First-principles data

Formula & Space group & System & Functional & Remark & E(pair) − E(isolated defects) [eV] \\
\hline
Y$_{7}$Sc$_{7}$Te$_{2}$Se$_{12}$ & R3, rhombohedral & far pair & DFT (PBEsol) & doubtful: the cell, or its vacuum, may be too small for this result & -0.057 \\
Pb4Cd2Sn2AsTe7 & Cm & far pair & DFT (PBEsol) & - & -0.034 \\
Ti$_{8}$Al$_{7}$Ge & Immm, orthorhombic & close pair & HSE06 hybrid DFT & doubtful: it includes the strain energy of another functional's geometry & 0.055 \\
Hg$_{3}$Zn$_{12}$S$_{3}$As$_{2}$Se$_{10}$ & Cm, monoclinic & far pair & DFT (PBEsol) & doubtful: the reference from which the result counts may be unsound & -0.246 \\
Mg7PTe8 & Cm & far pair & PBEsol+SOC & doubtful: it includes the strain energy of another functional's geometry & -0.297 \\
Ta$_{5}$MoIr$_{6}$ & Cm, monoclinic & close pair & DFT (PBEsol) & doubtful: the reference from which the result counts may be unsound & 0.095 \\
Sn$_{4}$Si$_{2}$Ge$_{5}$N & Amm2, orthorhombic & far pair & r2SCAN meta-GGA & doubtful: the cells may differ in a second way, such as a distortion that only some of them made, so their differences needn't come from the stated change & 0.094 \\
Ir7SbSi10 & Pm & middle pair & HISS & doubtful: it includes the strain energy of another functional's geometry & -0.595 \\
Ba$_{6}$Ni$_{2}$SiO$_{7}$ & P1, triclinic & middle pair & r2SCAN meta-GGA & doubtful: the reference from which the result counts may be unsound & -1.738 \\
Ti$_{17}$Sn & Pmmm, orthorhombic & middle pair & HSE06 hybrid DFT & doubtful: it includes the strain energy of another functional's geometry & 0.016 \\
Li$_{3}$Ta$_{3}$O$_{8}$N & P1, triclinic & far pair & r2SCAN+D3(BJ)-ATM & doubtful: the reference from which the result counts may be unsound & -0.013 \\
FeW$_{7}$B$_{4}$ & Imma, orthorhombic & middle pair & r2SCAN meta-GGA & doubtful: the cell, or its vacuum, may be too small for this result & 0.117 \\